When Hf3Zr3SiC2N3 (Cm) (+0.8% biaxial strain in the (001) plane) is calculated with PET-OMat-S (machine-learned potential), the volume is 13.6 Å³/atom.